Compound & System & Method & Remark & no. of broken back bonds (whole cell) \\
\hline
initially bare Rh(100), after adsorbing 20.9 O per nm² & 1.15 nm² cell & r2SCAN+rVV10 & a rebuilt layer, which a real surface needn't reach; its electronic state is in doubt; r2SCAN+rVV10's magnetism here may be an artefact; this coverage is unstable against its neighbours, or a lower structure was missed & 56 \\
hydroxylated rutile SnO2(110), with 4.7 terminal OH and 4.7 bridging OH per nm², after replacing 0.8 OH per nm² by Cl & 1.29 nm² cell & r2SCAN+rVV10 & sensitive to the slab's thickness & 0.0 \\